α-Al2O3 (R-3c), Mg on Al's site next to Y on Al's site, in its lowest form at each charge
functional: HSEsol
remark: not checked against measurements
relaxation volume of the defect with charge 0: 16.2 Å3

monoclinic-phase HfO2(-111) without adsorbates, one impact of a neutral 25 eV F atom, incident along the normal, aimed at a point 0.1 Å from the highest Hf atom, on a line that passes 1.69 Å from O at the top and 0.10 Å from Hf 0.9 Å below the top, slab at 0 K, depths below the host's highest atom, negative above it
functional: r2SCAN molecular dynamics
remark: the pseudopotentials make the closest collision's repulsion too high; the total energy wasn't well conserved; one trajectory, not a mean
kinetic energy (KE) of the bombarding particle after 23.9 fs: 16.64 eV
kinetic energy (KE) of the bombarding particle after 28.7 fs: 16.42 eV
kinetic energy (KE) of the bombarding particle after 33.6 fs: 15.51 eV
kinetic energy (KE) of the bombarding particle after 38.7 fs: 15.20 eV

HfN (No. 225), solute Ir atoms, rich limits set by the pure elements or spontaneous vacancies, ignoring other compounds
functional: r2SCAN
remark: not checked against measurements
equilibrium activation energy for diffusion by the interstitial mechanism, relative to its most stable site (Hf-rich limit): 7.21 eV
equilibrium activation energy for diffusion by the interstitial mechanism, relative to its most stable site (N-rich limit): 7.07 eV

solid V(C5H5)2F, molecular crystal, space group P2/c, 4 formula units per primitive cell
functional: PBE0-D4//rev-vdW-DF2
remark: the same calculation in rev-vdW-DF2 missed its lab check on differences between like compounds; melting and decomposition are ignored; this method overstates metal-organics' vapor pressures, on average over tenfold
log10 of the vapor pressure in Pa at 25 °C: -0.5
log10 of the vapor pressure in Pa at 50 °C: 0.8
log10 of the vapor pressure in Pa at 100 °C: 2.8
log10 of the vapor pressure in Pa at 150 °C: 4.3
sublimation point at 1 Torr: 355 K

gas-phase reaction MoO2Br2 + Si(NH2)4 → MoO2(NH2)Br + SiBr(NH2)3, second reactant: a molecular model of an amino group; surface modeled: silicon nitride
functional: transition-state theory with Eckart tunneling on PW6B95-D3(BJ)//ωB97X-D3(BJ) (ωB97X-V for some structures)
remark: not checked against measurements; the pair has a much lower bound form, so the molecule may stay on the site instead; another of the model's groups binds in the highest saddle, which may lie too low; a lower saddle may exist; overstated, as the saddle lies below the reactants
common logarithm of the high-pressure limiting rate coefficient in cm³ molecule⁻¹ s⁻¹ at 100 °C: -15.4
common logarithm of the high-pressure limiting rate coefficient in cm³ molecule⁻¹ s⁻¹ at 200 °C: -15.7
common logarithm of the high-pressure limiting rate coefficient in cm³ molecule⁻¹ s⁻¹ at 300 °C: -15.8
common logarithm of the high-pressure limiting rate coefficient in cm³ molecule⁻¹ s⁻¹ at 400 °C: -15.9

SnO2(110) (rutile, P4_2/mnm, clean surface), etch step Br2(g) → Br (on 1 O) + Br (on 1 Sn) (Br2 breaking its Br-Br bond), 1.29 nm² cell
functional: HSE06-D3(BJ)//r2SCAN+rVV10
remark: not checked against measurements; sensitive to the slab's thickness
E_ads of the reactant (negative if bound): -1.04 eV
product energy relative to the separated reactants: -1.32 eV

amorphous Ga-Zn oxide (Ga:Zn = 1:2), Zn atom (with a share of the trapped electrons; neighbours O at 1.94, 2.11 and 2.26 Å; nearest metal Zn at 2.37 Å; 3.62 Å from the defect) at interstitial H (charge -1; as a hydroxyl; nearest metals Ga at 2.3 Å, Zn at 2.4 Å, Ga at 2.6 Å, Ga at 2.7 Å and Zn at 2.8 Å)
functional: r2SCAN ΔSCF
remark: not checked against measurements; a learned potential made the glass; it may ionize in a larger cell; metals trap two of the electrons, and in HSE06 such forms are almost never as stable as charge +1; without the cell's charged background, about 0.2 eV higher per unit of positive charge
Zn 2p core-level shift (CLS) from the mean Zn binding energy in the pristine film: -0.50 eV

N vacancy with added F near the Si2N2O/Si(001) interface, 0.2 Å into the Si from interface 1
functional: HISS
remark: one site in one model; the same calculation in HSE06 missed its lab check
thermodynamic transition level ε(+2/0) relative to the Si valence band maximum: 0.21 eV

an As vacancy near the interface of pseudomorphic Al0.25Ga0.75As on GaAs(001), 2.1 Å into the Al0.25Ga0.75As from interface 1, at a site bonded to 1 Al + 3 Ga, Fermi level at the VBM of GaAs, against grey As
functional: HSE06
remark: one site in one model; not checked against measurements
defect formation energy in charge state +3: 3.42 eV
defect formation energy in charge state +2: 3.45 eV
defect formation energy in charge state +1: 3.15 eV
defect formation energy in charge state 0: 3.83 eV

low-cristobalite SiO2(101) (single-silanol coverage: 4.9 nm⁻²), gain peak (mostly the O-H stretch of hydrogen-bonded OH bonded to Si) in the infrared difference spectrum (after less before, reacting groups only, field normal to the surface, 20 cm-1 line width) of the step Ta-O-H* + HfCl4 → Ta-O-HfCl3* + HCl (earlier: TaCl5 binds at O-H and loses Cl as HCl, then H2O replaces the grafted group's Cl with OH, releasing HCl (four times)), 1.6 nm² cell
functional: r2SCAN+rVV10
remark: such values missed their lab check in r2SCAN+rVV10; the product may have lower forms
vibrational frequency in the harmonic approximation: 3489 cm-1

a-InGaO (In:Ga = 1:5), Ga atom (with a share of the trapped electrons; neighbours O at 1.94, 1.99 and 2.13 Å; nearest metal Ga at 2.92 Å; 1.89 Å from the defect) at an O vacancy (charge 0; the missing O was bonded to 3 Ga; nearest metals Ga at 1.9 Å, Ga at 2.2 Å, Ga at 2.4 Å, Ga at 2.6 Å and Ga at 3.9 Å)
functional: HSE06 ΔSCF on r2SCAN geometries
remark: not checked against measurements; a learned potential made the glass
Ga 2p core-level shift (CLS) from the mean Ga binding energy in the pristine film: -1.45 eV

HF-modified (6.9 nm⁻²) reconstructed a-Si3N4 surface with NH2 and NH, recoil ejection of SiF2(NH2)(NH3) from the surface, kick along the outward normal to the group fragment of 1 Si, 2 F, 2 N and 5 H as a whole, which has 1 Si-N bond to the surface and whose Si lies 1.24 Å below the highest atom, 1.16 nm² cell at 0 K, one trajectory after a recoil of 7.98 eV, the departing fragment being the kicked atoms with any ligands that hung on them, less any that have broken away
functional: r2SCAN molecular dynamics
remark: may be off, as the trajectory didn't conserve energy well; a learned potential made the glass
normal kinetic energy of the departing fragment at 379.7 fs: 0.06 eV